Simulation summary

crystal, space group, system, functional, calculated energy gap [eV]
MgCdHg2Se4, "I-42m, tetragonal", uniaxial [100] strain of +1.6%, HSE, 1.0
SnC3Si6, "Cm, monoclinic", -, HSE, 0.0
Hf3TaO, Pm-3m, +4.5% uniaxial strain along [110], HSE, 0.0
InSnCu4, F-43m, on the lattice of InNbCu4, HISS, 0.0
Cs2ScAlTe4, "C2, monoclinic", "(001) biaxial strain, ε∥ = +3%, ε⊥ = 0", HSE, 2.9
CoNi3Ga4Ge4, "I-42m, tetragonal", -, HSE, 0.0
CdMg2Se2Te, Cmc21, -, SOGGA11-X, 4.5
Sc2Mn2Ni3Rh, "Fmmm, orthorhombic", -, r²SCAN, 0.0
BaMgPF, P4/nmm, -, r²SCAN, 2.1
W3MoSe2Te6, "P3m1, trigonal", uniaxial [1-100] strain of +2.4%, HSE, 0.5
CsIrSe2, "P-3m1, trigonal", -, AK13, 1.7
SiGe3O8, P-4, -, HISS, 7.2